PbSiGe6 [I-4] (-1.5% biaxial strain in the (110) plane) was studied in DFT (r2SCAN), where its N(E) within ~0.2 eV of EF equals 0.010 states/eV per atom, its strain-induced change in total energy equals 5.611 meV per atom and its average in-plane normal stress (+ tensile, − compressive) equals -2.336 GPa.
the Pt-In compound Pt7In [Fm-3m] was studied in PET-OMat-S (machine-learned potential), where its atomic volume equals 16 A^3/atom.